When a slab cut parallel to the (010) plane of ordered Sr₀.₅Ca₀.₅H₂ (roughly 14 angstroms thick, using the ordered phase's crystallographic axes, outermost hydrogen atoms replaced by bromine) is calculated with GGA-PBEsol, the ionisation energy is 5.8 eV.